At the r2SCAN+rVV10 level, an unsupported (100) thin film of I41/amd anatase TiO2 with a thickness of 8 metal-atom layers (2×1 supercell, 10 H2O adsorbed on each surface per 72 Å² cell) (remark: not checked against measurements) shows a distance between cation planes 1 and 2, counting inward from the surface (average of top and bottom faces) of 1.873 Å, a distance between cation planes 2 and 3, counting inward from the surface (average of top and bottom faces) of 1.910 Å, a distance between cation planes 3 and 4, counting inward from the surface (average of top and bottom faces) of 1.874 Å and a distance between cation planes 4 and 5, counting inward from the surface (average of top and bottom faces) of 1.901 Å. According to r2SCAN+rVV10, an unsupported (001) nanosheet comprising 7 cationic layers of m-ZrO2 (P21/c) (bare surfaces) (remark: not checked against measurements) has a distance between cation planes 1 and 2, counting inward from the surface (average of top and bottom faces) of 2.658 Å, a distance between cation planes 2 and 3, counting inward from the surface (average of top and bottom faces) of 2.647 Å and a distance between cation planes 3 and 4, counting inward from the surface (average of top and bottom faces) of 2.638 Å. According to r2SCAN+rVV10, an unsupported (100) nanosheet comprising 6 cationic layers of m-Hf0.5Zr0.5O2 (P21/c) (clean surfaces, Hf and Zr occupying alternate lattice planes) (remark: not checked against measurements) has a distance between cation planes 1 and 2, counting inward from the surface (average of top and bottom faces) of 2.203 Å, a distance between cation planes 2 and 3, counting inward from the surface (average of top and bottom faces) of 2.797 Å and a distance between cation planes 3 and 4, counting inward from the surface (average of top and bottom faces) of 2.245 Å. According to r2SCAN+rVV10, an unsupported (-101) nanosheet comprising 8 cationic layers of m-HfO2 (P21/c) (after adsorption of 3 HCl per 35 Å² on each of the two surfaces) (remark: not checked against measurements) has a distance between cation planes 1 and 2, counting inward from the surface (average of top and bottom faces) of 1.877 Å, a distance between cation planes 2 and 3, counting inward from the surface (average of top and bottom faces) of 2.019 Å, a distance between cation planes 3 and 4, counting inward from the surface (average of top and bottom faces) of 1.976 Å and a distance between cation planes 4 and 5, counting inward from the surface (average of top and bottom faces) of 1.973 Å. According to r2SCAN+rVV10, a free-standing (101) film of 6 cation layers cut from rutile (P42/mnm) SnO2 (at -2% biaxial strain, bare) (remark: not checked against measurements) has a distance between cation planes 1 and 2, counting inward from the surface (average of top and bottom faces) of 2.653 Å, a distance between cation planes 2 and 3, counting inward from the surface (average of top and bottom faces) of 2.711 Å and a distance between cation planes 3 and 4, counting inward from the surface (average of top and bottom faces) of 2.691 Å. At the r2SCAN+rVV10 level, a free-standing β-Ga2O3 (100) slab (C2/m phase) with 6 cation layers (indexed on a 12.2 × 3.0 × 5.8 Å cell, 2×1 cell, with 1 × (O replaced by 2 F) on each face per 35 Å² cell) (remark: not checked against measurements) shows a distance between cation planes 1 and 2, counting inward from the surface (average of top and bottom faces) of 2.977 Å, a distance between cation planes 2 and 3, counting inward from the surface (average of top and bottom faces) of 2.970 Å and a distance between cation planes 3 and 4, counting inward from the surface (average of top and bottom faces) of 2.969 Å. At the r2SCAN+rVV10 level, a free-standing fluorite-type CeO2 (Fm-3m) nanosheet with (110) faces and 8 cation layers (bare surfaces) (remark: not checked against measurements) shows a distance between cation planes 1 and 2, counting inward from the surface (average of top and bottom faces) of 1.659 Å, a distance between cation planes 2 and 3, counting inward from the surface (average of top and bottom faces) of 2.051 Å, a distance between cation planes 3 and 4, counting inward from the surface (average of top and bottom faces) of 1.856 Å and a distance between cation planes 4 and 5, counting inward from the surface (average of top and bottom faces) of 1.966 Å. According to r2SCAN+rVV10, a (0001)-cut slab of B4 (wurtzite, P63mc) GaN with 6 cationic layers and vacuum on both sides ((2×2) cell, F⁻(ads) on the + face, H⁺(ads) on the − face, 3 of each per 35 Å²) (remark: not checked against measurements) has a d_1,2 (cation layers numbered from the P+ surface) of 2.591 Å, a d_2,3 (cation layers numbered from the P+ surface) of 2.593 Å, a d_3,4 (cation layers numbered from the P+ surface) of 2.592 Å, a d_4,5 (cation layers numbered from the P+ surface) of 2.593 Å and a d_5,6 (cation layers numbered from the P+ surface) of 2.600 Å. According to r2SCAN+rVV10, a free-standing (01-11) film of 6 cation layers cut from hexagonal (P-3m1) La2O3 (indexed on a 3.9 × 3.9 × 6.1 Å cell, in-plane lattice relaxed, with areas as cut, bare) (remark: not checked against measurements) has a distance between cation planes 1 and 2, counting inward from the surface (average of top and bottom faces) of 2.974 Å, a distance between cation planes 2 and 3, counting inward from the surface (average of top and bottom faces) of 3.067 Å and a distance between cation planes 3 and 4, counting inward from the surface (average of top and bottom faces) of 3.012 Å. According to r2SCAN+rVV10, a (0001)-cut slab of B4 (wurtzite, P63mc) AlN with 6 cationic layers and vacuum on both sides ((2×2) cell, F⁻(ads) on the + face, H⁺(ads) on the − face, 3 of each per 33 Å²) (remark: not checked against measurements) has a d_1,2 (cation layers numbered from the P+ surface) of 2.494 Å, a d_2,3 (cation layers numbered from the P+ surface) of 2.497 Å, a d_3,4 (cation layers numbered from the P+ surface) of 2.497 Å, a d_4,5 (cation layers numbered from the P+ surface) of 2.496 Å and a d_5,6 (cation layers numbered from the P+ surface) of 2.499 Å. According to r2SCAN+rVV10, a (11-20)-cut slab of B4 (wurtzite, P63mc) ZnO with 10 cationic layers and vacuum on both sides (after adsorption of 1 H2O per 29 Å² on each of the two surfaces) (remark: not checked against measurements) has a distance between cation planes 1 and 2, counting inward from the surface (average of top and bottom faces) of 1.455 Å, a distance between cation planes 2 and 3, counting inward from the surface (average of top and bottom faces) of 1.663 Å, a distance between cation planes 3 and 4, counting inward from the surface (average of top and bottom faces) of 1.592 Å, a distance between cation planes 4 and 5, counting inward from the surface (average of top and bottom faces) of 1.627 Å and a distance between cation planes 5 and 6, counting inward from the surface (average of top and bottom faces) of 1.605 Å. According to r2SCAN+rVV10, a free-standing θ-Al2O3(100) slab (C2/m) with 6 cation layers (indexed on a 11.8 × 2.9 × 5.6 Å cell, 2×1 cell, with 1 × (O added as a peroxide) on each face per 33 Å² cell) (remark: not checked against measurements) has a distance between cation planes 1 and 2, counting inward from the surface (average of top and bottom faces) of 2.849 Å, a distance between cation planes 2 and 3, counting inward from the surface (average of top and bottom faces) of 2.841 Å and a distance between cation planes 3 and 4, counting inward from the surface (average of top and bottom faces) of 2.842 Å.